Compound & Symmetry & Method & Elastic Debye temperature [K] \\
\hline
Cd3Se3TeZn & Pmm2, no. 25 & PBEsol & 191.0 \\
AsCaIn2 & P4/mmm, no. 123 & PBEsol & 180.5 \\
CaGeAs2O8 & C2/m & r2SCAN & 502.4 \\
Al2Ti2W & C2/m, no. 12 & PBEsol & 424.9 \\
Sc6Se5 & C2/m, no. 12 & PBEsol & 337.4 \\
ordered Ir2Si0.5Ge0.5 & Pmn21, no. 31 & PBEsol & 347.5 \\
AlCuSe2 & Pmn21, no. 31 & PBEsol & 279.6 \\
CuNb4Ru5 & C2/m, no. 12 & PBEsol & 383.4 \\